Ca₃In₂Cl₈ (R3̄m, rhombohedral) was studied in r2SCAN+rVV10, where its mass density equals 2.56 g/cc, its energy relative to competing phases equals 48 meV per atom and its cohesive energy E_c equals 3.92 eV atom⁻¹.